{"formula": "HfTiC2", "sg": "R-3m", "case": "(10-10) surface, 5.5 Å film", "xc": "PBEsol", "remark": "doubtful: it includes the strain energy of another functional's geometry", "surface energy per unit area [J/m^2]": 4.1}